First-principles data

amorphous Si3N4 with 4.3 NH2 and 4.3 NH per nm², reaction N-H* + MoO2Cl2 → N-MoO2Cl* + HCl at a full inhibitor layer of hexafluoroacetylacetone (enol) (bound by Hhfac + NH2* → C5HO2F6* + NH3; 1.7 per nm²), 1.16 nm² cell by optB88-vdW//r2SCAN+rVV10 (remark: not checked against measurements; its edge-sharing tetrahedra may be unusually reactive; one patch of a glass that a learned potential made; the slab has a lower form) -> transition-state energy (relative to the separated reactants) 0.53 eV, activation barrier (from the adsorbed state) 1.06 eV, reaction energy (from the separated reactants to the adsorbed products) 0.15 eV, reaction energy (from the separated reactants to the separated products) 0.39 eV
a-Al$_{2}$O$_{3}$ (7.2 OH/nm²), reaction O-[C3H9Si]* + MoO2Cl2 → O-MoO2Cl* + [C3H9Si]Cl at a full inhibitor layer of (diethylamino)trimethylsilane (bound by SiMe3(NEt2) + H* → SiC3H9* + C4H11N; 2.7 per nm²), less one molecule per cell,, 1.11 nm² of surface per supercell by r2SCAN+rVV10 (remark: not checked against measurements; one patch of a glass that a learned potential made; the slab has a lower form) -> transition-state energy (relative to the separated reactants) 0.14 eV, activation barrier (from the adsorbed state) 1.39 eV, reaction energy (from the separated reactants to the adsorbed products) -0.76 eV, reaction energy (from the separated reactants to the separated products) -0.31 eV
a-HfO$_{2}$ (6.7 OH/nm²), reaction HfCl4 → HfCl3* + Cl* at a full inhibitor layer of 2,2,6,6-tetramethyl-3,5-heptanedione (enol) (bound by Hthd + OH* → C11H19O2* + H2O; 1.7 per nm²), less one molecule per cell,, 1.19 nm² of surface per supercell by HSE06-D3(BJ)//r2SCAN+rVV10 (remark: not checked against measurements; one patch of a glass that a learned potential made) -> transition-state energy (relative to the separated reactants) -2.62 eV, activation barrier (from the adsorbed state) 0.39 eV, shift of the transition-state energy by the inhibitor (inhibited less uninhibited surface, each at its best site) -0.25 eV, reaction energy (from the separated reactants to the adsorbed products) -3.11 eV
clean (0001) surface of ruthenium, reaction [C6H15O3Si]* + Ru(EtCp)2 → EtCp* + [C6H15O3Si]Ru(EtCp)* (Ru(EtCp)2 = bis(ethylcyclopentadienyl)ruthenium) at a full inhibitor layer of trimethoxy(propyl)silane (bound by Si(nPr)(OMe)3 → SiC6H15O3* + ½ H2; 1.9 per nm²), 1.57 nm² of surface per supercell by r2SCAN+rVV10 (remark: not checked against measurements; a higher saddle may lie on the way) -> transition-state energy (relative to the separated reactants) 3.05 eV, activation barrier (from the adsorbed state) 3.91 eV
clean (110) surface of molybdenum, reaction MoOF4 → MoF4* + O* at a full inhibitor layer of aniline (bound by aniline → C6H6N* + ½ H2; 2.6 per nm²), 1.54 nm² of surface per supercell by rev-vdW-DF2//r2SCAN+rVV10 (remark: not checked against measurements; an unconfirmed saddle) -> transition-state energy (relative to the separated reactants) -0.22 eV, shift of the transition-state energy by the inhibitor (inhibited less uninhibited surface, each at its best site) 3.26 eV
bare TiN(100) surface, reaction [C5H7O2]* + Ru(C6H6)(chd) → [C5H7O2]Ru(C6H6)* + chd (Ru(C6H6)(chd) = (benzene)(1,3-cyclohexadiene)ruthenium) at a full inhibitor layer of acetylacetone (enol) (bound by Hacac → C5H7O2* + ½ H2; 3.4 per nm²), 1.78 nm² of surface per supercell by rev-vdW-DF2//r2SCAN+rVV10 (remark: not checked against measurements; from a constrained structure, not a true saddle) -> transition-state energy (relative to the separated reactants) 4.99 eV
a-SiO$_{2}$ (4.1 OH/nm²), reaction O-[C5H13O2Si]* + Ru(EtCp)2 → O-Ru(EtCp)* + [C5H13O2Si]EtCp (Ru(EtCp)2 = bis(ethylcyclopentadienyl)ruthenium) at a full inhibitor layer of trimethoxy(propyl)silane (bound by Si(nPr)(OMe)3 + H* → SiC5H13O2* + CH4O; 2.8 per nm²), 1.45 nm² of surface per supercell by optB88-vdW//r2SCAN+rVV10 (remark: not checked against measurements; from a constrained structure, not a true saddle; one patch of a glass that a learned potential made; the slab has a lower form) -> transition-state energy (relative to the separated reactants) 4.67 eV, activation barrier (from the adsorbed state) 5.53 eV
bare W(110), reaction Hf(OiPr)4 → Hf(OiPr)3* + OiPr* (Hf(OiPr)4 = tetraisopropoxohafnium) at a full inhibitor layer of acetic acid (bound by AcOH → C2H3O2* + ½ H2; 7.4 per nm²), less one molecule per cell,, 1.48 nm² cell by r2SCAN+rVV10 (remark: not checked against measurements; a higher saddle may lie on the way; the inhibitors move aside, over an unknown barrier) -> transition-state energy (relative to the separated reactants) 2.77 eV, activation barrier (from the adsorbed state) 3.54 eV, shift of the transition-state energy by the inhibitor (inhibited less uninhibited surface, each at its best site) 6.25 eV
clean (111) surface of copper, reaction Ru(EtCp)2 → C14H17Ru* + H* (by C-H scission; Ru(EtCp)2 = bis(ethylcyclopentadienyl)ruthenium) at a full inhibitor layer of ethanol (bound by EtOH → C2H5O* + ½ H2; 4.7 per nm²), 1.48 nm² of surface per supercell by optB88-vdW//r2SCAN+rVV10 (remark: not checked against measurements; an unconfirmed saddle; the inhibitors move aside, over an unknown barrier) -> transition-state energy (relative to the separated reactants) 1.10 eV, activation barrier (from the adsorbed state) 1.85 eV, shift of the transition-state energy by the inhibitor (inhibited less uninhibited surface, each at its best site) 0.93 eV
fluorinated silicate glass (SiOF) containing 7 at.% F (Si$_{36}$F$_{8}$O$_{68}$ cell), reaction Si-F + HF → Si-F + HF of one molecule with one Si-F bond, at one typical bond of length 1.58 Å, where the Si under attack is bound to F at 1.58 Å and three O at 1.60, 1.61 and 1.61 Å, and the departing F to 1 Si by r2SCAN+rVV10 (remark: barely checked against measurements; the glass is a bond-switching model; probably about 0.2 eV too low, to judge by coupled cluster on molecules) -> transition-state energy (relative to the free gas and the empty glass) 1.10 eV, activation barrier (from the molecule's lowest state beside the bond) 1.53 eV